When CrP2Se6 in R3, No. 146 ((0001) plane strained biaxially by -1.5%) is calculated with r2SCAN+rVV10, the density of states within about 0.2 eV of the Fermi level is 0.469 states/eV per atom, the spin polarisation near the Fermi level is 81.78 %, the largest spin moment on one atom is 2.948 μB, the energy relative to the unstrained cell is 3.294 meV/atom and the mean in-plane stress, positive in tension is -1.480 GPa.
When L12 SnNi3 in Pm-3m, No. 221 ((001) plane strained biaxially by -1%) is calculated with optB88-vdW (remark: doubtful: the average over energy may be far from the value at the Fermi level itself, and can even change the other way), the density of states within about 0.2 eV of the Fermi level is 0.719 states/eV per atom.
We ran HSE06 on ScPtCuZn in F-43m and found that its density of states within about 0.2 eV of the Fermi level is 0.390 states/eV per atom and its mean Fermi velocity is 8.283 10⁵ m/s.
We ran r2SCAN+rVV10 on Ta2SnTe6 in C2/m and found that its density of states within about 0.2 eV of the Fermi level is 0.398 states/eV per atom.